[PBEsol] ordered In0.5Ga0.5N (P3m1): Debye temperature from elastic wave velocities = 460.4 K
[MACE-MPA-0 (machine-learned potential)] ScN (P63/mmc), started as P-3m1: Debye temperature from elastic wave velocities = 658.0 K; vs experiment: ScN (Fm-3m): Debye temperature 721 K
[PBE] GaBNP (P3m1): Debye temperature from elastic wave velocities = 743.6 K
[PBEsol] ordered GaP0.5As0.5 (P3m1): Debye temperature from elastic wave velocities = 374.7 K
[PBE] ordered Ge1.5Si1.5N4 (R3): Debye temperature from elastic wave velocities = 774.2 K
[revPBE] bct elemental tin (I4/mmm): Debye temperature from elastic wave velocities = 134.7 K; vs experiment: Sn (phase not stated): Debye temperature 200 K (metallic tin)
[PBE] N2OZr2 (I4/mmm): Debye temperature from elastic wave velocities = 391.0 K
[PBE] ordered Sn0.25Ge0.125Si0.625 (Cm) (remark: doubtful): Debye temperature from elastic wave velocities = 366.7 K
[r2SCAN] scheelite sodium rhenate(VII): Debye temperature from elastic wave velocities = 236.7 K
[PBE] ordered In0.25Ga0.25Al0.5Sb (P-4m2): Debye temperature from elastic wave velocities = 244.9 K
[PET-OMAD-S+D3(BJ) (machine-learned potential)] ordered Ga0.6Al0.4P0.6As0.4 (R3m): Debye temperature from elastic wave velocities = 382.1 K
[PET-OMat-S (machine-learned potential)] AsB2InSb2 (Imm2): Debye temperature from elastic wave velocities = 337.5 K